First-principles data

LDA predicts that the (110) surface of Hf3Au5 in P4/mmm (7.4 Å film) has a vacuum work function of 4.34 eV.

r²SCAN predicts that the (10-10) surface of CoRh in #164 (t_film = 9.0 Å) (remark: doubtful) has a vacuum work function of 4.67 eV.

HSE06 gives a (110) thin film of GdHg (ca. 13 Å thick, outermost gadolinium exchanged for lanthanum) a vacuum work function of 3.03 eV.

HSE06 predicts that the (100) surface of IrRh2Zn in #119 (t_film = 7.6 Å) has a vacuum work function of 4.93 eV.